Computed values

Within B3LYP-D4/C-PCM with 12 explicit outer waters, [Rh(C3H4N2)(H2O)5]³⁺ in aqueous solution (octahedral, singlet, ligand bound by 1 ring N, protonated at ring N; ligand, in any protonation state: imidazole) is found to have a mean length of the bonds between Rh and the ligand's endocyclic N of 1.999 Å, a Rh–water bond distance (avg.) of 2.061 Å, a number of solute–outer water hydrogen bonds with the solute as donor of 10 and a number of H-bonds accepted from outer-shell waters of 3.